Simulation summary

With PBEsol ΔSCF on HSE06 geometries, we obtain for a Hf atom (bonded to 6 O at 1.94 to 2.23 Å; 4.2 Å from the defect's centre; 1.1 Å into the amorphous HfO2 from the interface) at interstitial O (charge -2; 1.4 Å into the amorphous SiO2 from the interface) in a stack of non-crystalline HfO2 layer over a non-crystalline SiO2 underlayer (remark: atoms' shifts narrowly missed their lab check; one small model of the interface; includes a wider rearrangement of the stack; a lower structure may be missing; the frozen core made Hf's shifts 21% too large in test molecules) a Hf 4f core-level shift relative to the same atom in the defect-free structure of -0.71 eV, an initial-state component of the Hf 4f CLS vs. the same atom in the defect-free cell of -0.69 eV and a screening part of the defect-induced Hf 4f core-level shift (same atom, with vs. without the defect) of -0.02 eV.